compound & space group & method & remark & result \\
\hline
chalcopyrite ZnSiN2 & - & r²SCAN & - & B/G 1.69; longitudinal speed of sound 8.87 km s⁻¹; shear wave velocity 5.10 km s⁻¹; Debye sound velocity vD 5.66 km s⁻¹; Debye characteristic temperature 776 K; minimum lattice contribution to the thermal conductivity 2.3 W/m·K \\
TmLuCu2O2Se2 & P4mm & r²SCAN & - & principal component of the electric field gradient at the lutetium site 19.9 ×10²¹ V/m²; η of the EFG at Lu 0.00; absolute value of eQV_zz/h at the lutetium nucleus 1680 MHz; highest NQR transition frequency for Lu 360 MHz; principal component of the electric field gradient at the copper site -0.67 ×10²¹ V/m²; η of the EFG at Cu 0.02 \\
MnAg2Au8 & C2/m & r²SCAN & - & μ0M 0.28 T; spin polarisation P(EF) -3 % \\
Y2In9Sn & P4/mmm & r²SCAN & - & interband part of Im ε(ω) at a photon energy of 0.5 eV 161; interband part of Im ε(ω) at a photon energy of 0.75 eV 84; interband part of Im ε(ω) at a photon energy of 1 eV 74; interband part of Im ε(ω) at a photon energy of 1.25 eV 64; interband part of Im ε(ω) at a photon energy of 1.5 eV 44; interband part of Im ε(ω) at a photon energy of 2 eV 24 \\
SrNpTiO6 & P-31c & r²SCAN+U & - & convex hull distance ΔE_hull 42 meV per atom; density 5.84 g/cm^3 \\
ScNi5 & P6/mmm & r²SCAN & metallic, and in good metals electrons carry most of the heat & B/G 2.07; longitudinal speed of sound 6.24 km s⁻¹; shear wave velocity 3.38 km s⁻¹; Debye sound velocity vD 3.77 km s⁻¹; Debye characteristic temperature 484 K; minimum lattice contribution to the thermal conductivity 1.3 W/m·K \\
UAu2 & P6/mmm & r²SCAN & - & interband part of Im ε(ω) at a photon energy of 0.5 eV 53; interband part of Im ε(ω) at a photon energy of 0.75 eV 60; interband part of Im ε(ω) at a photon energy of 1 eV 51; interband part of Im ε(ω) at a photon energy of 1.25 eV 40; interband part of Im ε(ω) at a photon energy of 1.5 eV 30; interband part of Im ε(ω) at a photon energy of 2 eV 20 \\
V11Ru & Immm & r²SCAN & - & unscreened plasma energy of the conduction electrons 5.97 eV; minimum Drude plasma frequency over polarization directions 5.23 eV; lowest bulk plasmon energy 10.60 eV; solar absorptance of an opaque sample 36 %; daylight transmittance of a 10 nm film 16 %; spectral width of the hyperbolic regime 0.00 eV \\
GeTe2 & Fdd2 & r²SCAN+rVV10 & - & me* 0.94 m₀ \\
AcNiTcO6 & P312 & r²SCAN+U & - & magnitude of the Ni spin magnetic moment with spin-orbit coupling 1.64 μ_B; net spin magnetic moment including spin–orbit interaction 2.00 μB per formula unit \\
CsPrGeI6 & P312 & r²SCAN+rVV10 & 4f levels left out & convex hull distance ΔE_hull 69 meV per atom; density 4.21 g/cm^3; formation enthalpy with spin-orbit coupling -1.175 eV per atom \\
RbIn2TaBr8 & P2/m & r²SCAN+rVV10 & - & electron effective mass mn* (density of states) 2.9 m₀; Nc at 300 K 1.2e+20 cm^-3; E_CB2 − E_CB1 0.07 eV; hole effective mass 0.50 m₀; hole DOS effective mass 1.2 m₀; NV (300 K) 3.1e+19 cm^-3 \\
Pt9InGa2 & P4/mmm & r²SCAN & - & interband part of Im ε(ω) at a photon energy of 0.5 eV 24; interband part of Im ε(ω) at a photon energy of 0.75 eV 23; interband part of Im ε(ω) at a photon energy of 1 eV 27; interband part of Im ε(ω) at a photon energy of 1.25 eV 26; interband part of Im ε(ω) at a photon energy of 1.5 eV 26; interband part of Im ε(ω) at a photon energy of 2 eV 42 \\
La4Zn3Ge & P4/mmm & r²SCAN & - & plasma energy 2.59 eV; rms electron group velocity at EF 2.71 ×10⁵ m/s; figure of merit ρ0λ 22.6 ×10⁻¹⁶ Ω m²; minimum plasma frequency 2.35 eV; ħω_p (max) 2.70 eV; product of resistivity and electron mean free path along the most favourable axis 20.5 ×10⁻¹⁶ Ω m² \\
BaAu2 & I4_1/amd & r²SCAN & - & mean net atomic charge of Ba from Bader analysis 1.39 e; mean net atomic charge of Au from Bader analysis -0.70 e \\
C15H13FN2O & C2 & r²SCAN with spin–orbit coupling & - & Eg (r2SCAN+SOC) 3.17 eV \\
BaRhZn2 & R3m & r²SCAN & - & interband part of Im ε(ω) at a photon energy of 0.5 eV 92; interband part of Im ε(ω) at a photon energy of 0.75 eV 46; interband part of Im ε(ω) at a photon energy of 1 eV 26; interband part of Im ε(ω) at a photon energy of 1.25 eV 15; interband part of Im ε(ω) at a photon energy of 1.5 eV 14; interband part of Im ε(ω) at a photon energy of 2 eV 15 \\
Y3Ni4Ga2 & C2/m & r²SCAN & - & occupation n_4d per Y atom 2.1; normalized first moment of the occupied Y 4d projected density of states about EF -2.28 eV; occupation n_3d per Ni atom 8.9; normalized first moment of the occupied Ni 3d projected density of states about EF -1.99 eV; occupation n_4s per Ga atom 1.2; normalized first moment of the occupied Ga 4s projected density of states about EF -7.16 eV \\
Ni(O2)F & C222_1 & r²SCAN+U & - & reflection dip wavelength λ_dip 550 nm; R at the reflectance dip 10 % \\
Ba2UO4 & Pbam & r²SCAN+U & - & energy separation to the next valence band of the same spin 0.00 eV \\
Mo7Cr & R-3m & r²SCAN & - & magnetization M 0.00 μB/atom \\
La2PdCu3Sb4 & P-4m2 & r²SCAN & - & principal component of the electric field gradient at the lanthanum site -1.92 ×10²¹ V/m²; η of the EFG at La 0.90; absolute value of eQV_zz/h at the lanthanum nucleus 9.55 MHz; highest NQR transition frequency for La 1.87 MHz; principal component of the electric field gradient at the palladium site -1.55 ×10²¹ V/m²; η of the EFG at Pd 0.00 \\
Ba2SnTeS5 & Cmc2_1 & r²SCAN+rVV10 & - & atomic volume 27.9 Å^3/atom \\
Sr2P & R-3m & r²SCAN+rVV10 & - & occupation n_3p per P atom 5.0; normalized first moment of the occupied P 3p projected density of states about EF -1.87 eV \\